Calculated properties

| crystal | symmetry | method | result |
|---|---|---|---|
| FNaNb₆O₁₅ | Amm2 | r2SCAN | field gradient Vzz (Na) 0.67 ×10²¹ V/m²; field gradient's asymmetry (Na) 0.29; quadrupole coupling size (Na) 1.68 MHz; highest NQR line (Na) 0.850 MHz; field gradient Vzz (F) 9.81 ×10²¹ V/m²; field gradient's asymmetry (F) 0.02 |
| FeIrO4 | P2/c | r2SCAN+U | formation energy -1.19 eV per atom |
| Ge64O | P-43m | r2SCAN | mean Bader charge (Ge) 0.02 e; mean Bader charge (O) -1.23 e |
| Ir₂ScTi | P4/mmm | r2SCAN | volume 15.7 Å³ per atom |